When MgHg3SeTe3 (R3m) (+1.6% biaxial strain in the (0001) plane, other dimensions held) is calculated with HISS, the computed band gap is 0.5 eV.
We ran hybrid DFT (HSE06) on Mo₂CuAl₉ (No. 149) and found that its computed band gap is 0.0 eV.
We ran B1WC on SiSe2 (C2221) and found that its computed smallest direct gap is 2.947 eV.
We ran DFT (LDA) on MnZnSe2 (P-4m2) (remark: not the ground state) and found that its lowest optical phonon at the zone centre (negative if imaginary) is 89.02 cm⁻¹.
We ran PBEsol+D3 on CsK₂Cu₃As₂ (No. 166) (at 2 GPa) and found that its computed band gap is 0.7 eV.
When MgGeAs2 (I-42d) is calculated with N12, the energy of formation is -0.2 eV per atom.
When PdAg₃ (No. 221) is calculated with rMS-RPBEl (remark: doubtful), the density of states within about 0.2 eV of the Fermi level is 0.275 states/eV per atom.
We ran EAM (force field) on CoNi₅ (No. 187) and found that its bulk modulus is 163 GPa.
We ran DFT (r2SCAN) on Sc₃GaO (No. 221) and found that its density of states within about 0.4 eV of the Fermi level is 0.629 states/eV per atom.
When TaRu₃RhAl₃ (No. 38) is calculated with OFR2, the density of states within about 0.2 eV of the Fermi level is 0.305 states/eV per atom.
When PbSn5Se6 (C2/m) (+3.6% shear strain between [001] and [010]) is calculated with r2SCAN+rVV10, the energy relative to the unstrained cell is 3.700 meV/atom and the shear stress is 1.214 GPa.
When SrCa₃Sb₈ (No. 8) is calculated with DFT (r2SCAN), the volume is 30 Å³ per atom.
We ran HSE12s on Zr₂AuZn (No. 123) and found that its lowest optical phonon at the zone centre (negative if imaginary) is 83.24 cm⁻¹.
When GeSiC₂ (No. 160) is calculated with DFT (r2SCAN), the lowest optical phonon at the zone centre (negative if imaginary) is 172.3 cm⁻¹, the mean lattice thermal conductivity at 300 K is 188.2 W/(m K), the lattice thermal conductivity along the c axis at 300 K is 138.7 W/(m K) and the mean lattice thermal conductivity at 300 K with a single isotope of each element is 247.0 W/(m K).
We ran hybrid DFT (HSE06) on Ge₃C (No. 115) and found that its density of states within about 0.4 eV of the Fermi level is 0.040 states/eV per atom.
We ran HSEsol on V₂ReCuAs₂ (No. 74) and found that its volume is 14 Å³ per atom.
We ran LMBJ on Al₂CO (No. 166) and found that its computed smallest direct gap is 1.888 eV.
When IrIn₂ (No. 140) is calculated with PET-OMat-S (machine-learned potential), the energy of formation is -0.2 eV per atom.
We ran DFT (r2SCAN) on KCdSbCl₆ (No. 149) (-1% biaxial strain in the (0001) plane) and found that its static permittivity is 12.
We ran DFT-PBEsol on CuPbF₆ (No. 148) and found that its transverse speed of sound in a polycrystal is 1.594 km/s and its elastic Debye temperature is 212.8 K.
When RbAgF₂ (No. 166) is calculated with DFT (LDA), the volume is 22 Å³ per atom.
We ran DFT (LDA) on B₄P₃N (No. 44) (+3% biaxial strain in the (010) plane) (remark: without LO-TO splitting) and found that its top optical phonon is 1074 cm⁻¹.
We ran vdW-DF-cx on Cd₂YPO₆ (No. 148) and found that its hole mass (harmonic mean over directions) is 3.242 m_e.
When In₂Al₃N₅ (No. 160) is calculated with DFT (r2SCAN), the volume is 12 Å³ per atom.
When Zr5Ga (Cmmm) is calculated with PET-OMat-S (machine-learned potential), the bulk modulus is 85 GPa.
We ran HISS on MgTaCo₂ (No. 123) (+0.8% biaxial strain in the (001) plane) and found that its density of states within about 0.2 eV of the Fermi level is 0.368 states/eV per atom, its spin polarisation near the Fermi level is -16.12 % and its largest spin moment on one atom is 1.730 μB.
When ZrAl3-type Pd₃In is calculated with hybrid DFT (HSE06) (remark: without LO-TO splitting), the top optical phonon is 201 cm⁻¹.
When Y3Zn2CdIn6 (C2/m) (+2% uniaxial strain along [010], other dimensions held) is calculated with DFT (r2SCAN), the density of states within about 0.4 eV of the Fermi level is 0.345 states/eV per atom, the energy relative to the unstrained cell is 3.260 meV/atom and the uniaxial stress, positive in tension is 2.249 GPa.
We ran MACE-MPA-0 (machine-learned potential) on In₄BiSb₃ (No. 215) (+2.4% uniaxial strain along [001], other dimensions held) and found that its lowest optical phonon at the zone centre (negative if imaginary) is 40.52 cm⁻¹.
When Zr₂TaC₃ (No. 164) is calculated with DFT-PBEsol (remark: without LO-TO splitting), the top optical phonon is 643 cm⁻¹.
We ran MACE-MPA-0 (machine-learned potential) on Sc2SeS (P63/mmc) and found that its elastic constant C44 is 60.45 GPa, its Poisson's ratio (Hill average) is 0.252, its longitudinal speed of sound in a polycrystal is 5.835 km/s, its transverse speed of sound in a polycrystal is 3.361 km/s and its elastic Debye temperature is 414.7 K.
We ran DFT (r2SCAN) on MgTiRhGa (No. 216) and found that its lowest optical phonon at the zone centre (negative if imaginary) is 166.6 cm⁻¹, its mean lattice thermal conductivity at 300 K is 9.770 W/(m K) and its mean lattice thermal conductivity at 300 K with a single isotope of each element is 9.883 W/(m K).